Computed values

Q: What does RPBE//rev-vdW-DF2 give for IrF3 adsorbed on Ir(100) (remark: the same calculation in rev-vdW-DF2 missed its lab check)?
A: The adsorption energy (negative if bound) is -3.32 eV and the formation energy (against Ir(s), HF(g) and H2(g)) is 1.60 eV.

Task: estimate the RPBE//rev-vdW-DF2 result for NiCp(NO) adsorbed on Ni/Si-terminated NiSi(111) precovered with 2.6 Si per nm² (surface cell area 1.16 nm²) (remark: the same calculation in rev-vdW-DF2 missed its lab check on clean surfaces; an adsorbed state may be short-lived).
Answer: adsorption energy (negative if bound) -0.28 eV and change in adsorption energy from the clean surface (positive if weaker) 1.05 eV

Q: What does optB88-vdW//rev-vdW-DF2 give for HCOOH on the (110) surface of molybdenum precovered with 3.6 PF3 species per nm² (surface cell area 1.12 nm²) (remark: the same calculation in rev-vdW-DF2 missed its lab check on clean surfaces)?
A: The adsorption energy (negative if bound) is -1.89 eV and the change in adsorption energy from the clean surface (positive if weaker) is -0.16 eV.